Formula; Case; Method; Remark; Result
gaseous SiMe3(SH); name: trimethyl(sulfanyl)silane; binary-encounter-Bethe (BEB) theory on Hartree-Fock orbitals with an ωB97M-V threshold; not checked against measurements; "Maxwellian-averaged ionization rate coefficient at an electron temperature of 2 eV 3.9e-16 m³/s; Maxwellian-averaged ionization rate coefficient at an electron temperature of 3 eV 3.2e-15 m³/s; Maxwellian-averaged ionization rate coefficient at an electron temperature of 5 eV 2.1e-14 m³/s; Maxwellian-averaged ionization rate coefficient at an electron temperature of 10 eV 1.1e-13 m³/s"
CH3C(CH)O* + O* -> CH3C(C)O* + OH* on Cu (111); -; harmonic transition-state theory on optB88-vdW//rev-vdW-DF2; the same calculation in rev-vdW-DF2 missed its lab check on barriers; "log10 of the forward rate constant in s⁻¹ at 200 °C, per site at unit coverages 0.8; log10 of the forward rate constant in s⁻¹ at 300 °C, per site at unit coverages 3.0; log10 of the forward rate constant in s⁻¹ at 400 °C, per site at unit coverages 4.5; log10 of the backward rate constant in site⁻¹ s⁻¹ at 300 °C and unit coverages 4.9"